First-principles data

Calculations on a film of Ru(0001) on AlPO4(10−12) (berlinite type) with r²SCAN+rVV10 yield an interlayer distance at the interface of 2.06 Å.
Calculations on monoclinic Pb2VO2(SeO3)2Cl (P21) (r2SCAN-optimized structure) with G0W0@r²SCAN, plus r²SCAN's shift by spin-orbit coupling yield a theoretical minimum direct energy gap of 3.10 eV.
With DFT-r2SCAN, we obtain for gold-197 Mössbauer spectra of orthorhombic CaAuZn2Ga (Imm2) a nuclear quadrupole splitting of Au of -1.21 mm/s, an Au-site Vzz of -10.5 ×10²¹ V/m² and an electric field gradient asymmetry η at the gold nucleus of 0.71.
With DFT-r2SCAN, we obtain for Pt2TaAl (P4/mmm) a Pt-site Vzz of 0.93 ×10²¹ V/m², an electric field gradient asymmetry η at the platinum nucleus of 0.00 and a highest nuclear quadrupole resonance frequency of tantalum of 87.0 MHz.